We ran r²SCAN+SOC on Bi(Te) in hexagonal PdTe (1 in 16) and found that its DOS near EF (about ±0.4 eV) is 0.482 states/eV per atom.